ordered Ga0.125Al0.875N (Cmmm) (+1% (001) biaxial strain) was studied in PBEsol, where its computed direct band gap equals 3.536 eV.
Within HSE06, CaO4Rb2Th (P2/m) (+3.6% (010) biaxial strain) is found to have a computed direct band gap of 4.408 eV.